1. (2×1)-reconstructed Si(100) carrying one Cl on every dimer atom, etch step (*Ge)2(*GeCl)SiCl → the surface without it + SiCl2(g) (SiCl2 leaving, with its neighbour's Cl; Ge in place of three of the site's Si neighbours), 1.18 nm² cell: rev-vdW-DF2//r2SCAN+rVV10 (remark: r2SCAN+rVV10 missed its lab check on barriers; for the first to leave a perfect terrace) activation barrier 3.09 eV, reverse barrier (from the adsorbed products) 0.12 eV, overall barrier (largest rise from any state to a later one, desorption included) 3.50 eV